First-principles data

Formula  Space group  Case  Functional  Remark  Result
CGeZr2  R-3m  -  HSEsol  -  density of states within about 0.2 eV of the Fermi level 0.371 states/eV per atom; mean Fermi velocity 6.014 10⁵ m/s
CuInLa2Si2  P-6m2  using the La2AgCuSi2 cell parameters  r2SCAN meta-GGA  -  mean distance to the nearest neighbour 2.731 Å; mean distance from the In site to its 3 nearest neighbours 2.518 Å
In4P3Sb  Pmm2  -  HISS+SOC  doubtful  hole mass (harmonic mean over directions) 0.167 m_e
Ag4Bi3Cu4Sb  P-43m  -  HSE06 hybrid DFT  -  calculated band gap 0.00 eV
Ag2Ti  P4/nmm  -  HISS  -  density of states within about 0.2 eV of the Fermi level 0.407 states/eV per atom
Al3NP2  I-4m2  -  DFT (PBEsol)  -  lowest optical phonon at the zone centre (negative if imaginary) 119.6 cm⁻¹
Ga2Ni2Sn  P-3m1  ε_biax = -1.5% in the (0001) plane  r2SCAN meta-GGA  doubtful  energy relative to the unstrained cell 4.738 meV/atom
wurtzite zinc telluride  P63mc  ε_biax = -1.2% in the (10-10) plane  DFT (PBEsol)  -  energy relative to the unstrained cell 2.407 meV/atom; mean in-plane stress, positive in tension -1.163 GPa
Hf6N2O  P-31m  -  SevenNet-0 (machine-learned potential)  without LO-TO splitting  top optical phonon 415 cm-1
Al2BiGaIn3P5  Cm  -  r2SCAN meta-GGA  -  mean electron mass 0.11 m_e
Nb3Rh2Ti  P4mm  -  DFT (PBEsol)  -  lowest optical phonon at the zone centre (negative if imaginary) 66.57 cm⁻¹
Ca3SSe2  Immm  -  DFT (PBEsol)  -  volume 24.3 Å³/atom
Cl3InK  R3  ε_biax = +1% in the (0001) plane  HSEsol  -  calculated band gap 2.99 eV
As2CaSrZn  Cmc21  ε_biax = +0.8% in the (100) plane  rev-vdW-DF2  -  calculated band gap 0.59 eV
O6ScTaZr  P42nm  ε_biax = -2.4% in the (001) plane  MACE-MPA-0+D3(BJ) (machine-learned potential)  without LO-TO splitting  top optical phonon 850 cm-1
Ag2CdGeSe3Te  Cm  ε_biax = +0.8% in the (010) plane  r2SCAN meta-GGA  -  lattice constant a 8.643 Å; lattice constant b 8.349 Å; lattice constant c 7.507 Å; density 5.676 g/cm³; mean distance to the nearest neighbour 2.521 Å; shortest distance from Te to its first shell of neighbours 2.608 Å